Calculated properties

With DFT (r2SCAN), we obtain for ReF6 (space group R-3, #148) (using the MnF6 cell parameters) a density of states within about 0.2 eV of the Fermi energy of 0.734 states/eV per atom, a spin polarization around the Fermi energy of 100 % and a maximum local spin moment of 0.554 μ_B.

Calculations on Ti5Ir4Al (space group P4/mmm, #123) with r2SCAN-L yield a density of states within about 0.2 eV of the Fermi energy of 1.103 states/eV per atom.

Calculations on Rh4CuAl5 (space group P4/mmm, #123) with rSCAN yield a density of states within about 0.2 eV of the Fermi energy of 0.230 states/eV per atom.

With DFT-PBEsol, we obtain for BaAg4Sb2 (space group R-3m, #166) a density of states within about 0.2 eV of the Fermi energy of 0.184 states/eV per atom.

With r2SCAN+SOC, we obtain for In2AgAu3Sn3 (space group P3m1, #156) (remark: doubtful) a density of states within about 0.2 eV of the Fermi energy of 0.290 states/eV per atom.

Calculations on Ti2Cu3 (space group P4/nmm, #129) with AM05 yield a density of states within about 0.2 eV of the Fermi energy of 0.539 states/eV per atom, a spin polarization around the Fermi energy of -6.16 % and a maximum local spin moment of 0.217 μ_B.

With DFT-PBEsol, we obtain for SrRh2O6 (space group P-31m, #162) a density of states within about 0.2 eV of the Fermi energy of 0.908 states/eV per atom, a spin polarization around the Fermi energy of 8.41 %, a Hill shear modulus of 37.28 GPa, a modulus of elasticity (Hill average) of 99.02 GPa, a C11 of 211.7 GPa and a C12 of 128.2 GPa.

With MS-B86bl, we obtain for CoPd2Ni6 (space group C2/m) a density of states within about 0.2 eV of the Fermi energy of 0.934 states/eV per atom, a spin polarization around the Fermi energy of -70.59 % and a maximum local spin moment of 2.022 μ_B.

With DFT-PBEsol, we obtain for Nb6MnTl (space group Pm-3, #200) a density of states within about 0.2 eV of the Fermi energy of 0.693 states/eV per atom, a Hill shear modulus of 78.08 GPa, a modulus of elasticity (Hill average) of 206.0 GPa, a C11 of 359.7 GPa, a C12 of 105.3 GPa and a C44 of 55.70 GPa.

With DFT-PBEsol, we obtain for LaPtPb2Si (space group I4mm, #107) (+1.2% uniaxial deformation along [110]) a density of states within about 0.2 eV of the Fermi energy of 0.313 states/eV per atom, a strain energy per atom of 0.833 meV per atom and an axial stress under uniaxial loading (tensile positive) of 0.810 GPa.

Calculations on Co7Pt (space group Fm-3m, #225) ((001) plane strained biaxially by +3%) with PBEsol+SOC yield a density of states within about 0.2 eV of the Fermi energy of 1.182 states/eV per atom, a maximum local spin moment of 1.768 μ_B and a maximum absolute m_orb over all atomic sites of 0.071 μ_B.

Calculations on HfTaWN3 (space group P3m1, #156) with DFT-PBEsol yield a density of states within about 0.2 eV of the Fermi energy of 0.388 states/eV per atom.

Calculations on FeNiSe (space group P-3m1, #164) with rev-vdW-DF2 yield a density of states within about 0.2 eV of the Fermi energy of 0.724 states/eV per atom, a spin polarization around the Fermi energy of -9.52 % and a maximum local spin moment of 2.427 μ_B.

Calculations on Sc2MnIr2NiAl2 (space group P-4m2, #115) with DFT-PBEsol yield a density of states within about 0.2 eV of the Fermi energy of 0.750 states/eV per atom, a spin polarization around the Fermi energy of -52.62 %, a Hill shear modulus of 61.97 GPa, a modulus of elasticity (Hill average) of 164.6 GPa, a C11 of 281.2 GPa and a C12 of 84.92 GPa.

With DFT-PBEsol, we obtain for Zr2AuGa3 (space group R-3m, #166) ((11-20) plane strained biaxially by +1.2%) a density of states within about 0.2 eV of the Fermi energy of 0.524 states/eV per atom, a strain energy per atom of 3.867 meV per atom and a ⟨σ_∥⟩ (tension positive) of 3.075 GPa.

With AM05, we obtain for Y3Sc3RhPbSi (space group P-6, #174) (remark: doubtful: the average over energy may be far from the value at the Fermi level itself, and can even change the other way) a density of states within about 0.2 eV of the Fermi energy of 1.062 states/eV per atom.

Calculations on Ta2W3Co4 (space group P-3m1, #164) (using the Ta2W3Mo4 cell parameters) with DFT-PBEsol yield a density of states within about 0.2 eV of the Fermi energy of 0.833 states/eV per atom, a spin polarization around the Fermi energy of 10.59 % and a maximum local spin moment of 1.555 μ_B.

Calculations on PtMo2Te3Se3 (space group R3) with DFT (LDA) yield a density of states within about 0.2 eV of the Fermi energy of 0.767 states/eV per atom.

Calculations on In2Se (space group C2/m, #12) with DFT-PBEsol yield a density of states within about 0.2 eV of the Fermi energy of 0.179 states/eV per atom and an energy relative to the Pnnm phase of -47.09 meV per atom.

With rMS-RPBEl, we obtain for CrMn3Ni2 (space group Amm2) (+2.4% biaxial strain in the (001) plane) a density of states within about 0.2 eV of the Fermi energy of 1.346 states/eV per atom, a strain energy per atom of 16.98 meV per atom and a ⟨σ_∥⟩ (tension positive) of 10.67 GPa.

Calculations on Y2Cr2C3 (space group C2/m, #12) ((001) plane strained biaxially by +2%) with AM05 yield a density of states within about 0.2 eV of the Fermi energy of 0.687 states/eV per atom.

Calculations on Y2TaMoCSi2 (space group Cm) with MN15-L yield a density of states within about 0.2 eV of the Fermi energy of 0.387 states/eV per atom.

Calculations on MoTaS2Se2 (space group P-6m2, #187) ((0001) plane strained biaxially by +0.8%) with rev-vdW-DF2 yield a density of states within about 0.2 eV of the Fermi energy of 0.499 states/eV per atom, a strain energy per atom of 1.691 meV per atom and a ⟨σ_∥⟩ (tension positive) of 1.798 GPa.

Calculations on Nb2Se3 (space group P21/m) (+3.6% biaxial strain in the (100) plane, other dimensions held) with PBEsol+D3(BJ)-ATM yield a density of states within about 0.2 eV of the Fermi energy of 0.521 states/eV per atom, a strain energy per atom of 32.42 meV per atom and a ⟨σ_∥⟩ (tension positive) of 6.937 GPa.